DFT results

Within HSE06, Sn5C [P3m1] is found to have a density of states within about 0.2 eV of the Fermi energy of 0.161 states/eV per atom.